DFT results

NbMoPd4 (Pmmm) | r²SCAN | magnitude of C_Q(Mo) 0.776 MHz | highest ν_NQR(Mo) 0.230 MHz